{"formula": "diamond cubic Si", "case": "vacancy-Li pair (Vac_Si–Liᵢ), charge +1, spin 1, about C3v symmetry, nucleus: Si with 3 Si at 2.35 to 2.36 Å, 3.93 Å from the atom with the most spin", "xc": "HSE06", "remark": "rough, as it's sensitive to the k-mesh; the isotropic part lacks core polarization", "isotropic hyperfine interaction with the ²⁹Si nucleus [MHz]": 19.8, "anisotropic ²⁹Si hyperfine constant b (A∥ = a + 2b) [MHz]": 10.2}
{"formula": "3C-SiC", "case": "Mn-for-Si substitution (Mn_Si), 3C polytype, charge -1, spin 2, about Cs symmetry, nucleus: Si with 4 C at 1.82 to 1.89 Å, 3.11 Å from the atom with the most spin, mean of 2 alike", "xc": "PBEsol on HSE06 geometries", "remark": "the isotropic part lacks core polarization", "isotropic hyperfine interaction with the ²⁹Si nucleus [MHz]": -6.29, "anisotropic ²⁹Si hyperfine constant b (A∥ = a + 2b) [MHz]": -0.43}